When an O atom (bonded to 4 In at 2.12 to 2.24 Å) in amorphous indium-gallium oxide (3:1 In:Ga) (defect-free, melt-quenched sample 6) is calculated with r²SCAN with semicore states (remark: such values missed their lab check; a learned potential made the glass; the sign means little, as η is near 1), the ¹⁷O quadrupole coupling constant (C_Q) is -1.40 MHz. When an O atom (bonded to 2 Ga and 1 Zn; 3.22 Å from the defect) at an O vacancy (charge 0; the missing O was bonded to 1 Ga and 2 Zn; nearest metals Zn at 1.3 Å, Ga at 1.6 Å, Zn at 2.2 Å, Zn at 3.4 Å and Ga at 3.4 Å) in amorphous gallium-zinc oxide (1:2 Ga:Zn) is calculated with r2SCAN (remark: such values missed their lab check; a learned potential made the glass), the ¹⁷O quadrupole coupling constant (C_Q) is 4.83 MHz and the asymmetry parameter η of the electric field gradient tensor is 0.32.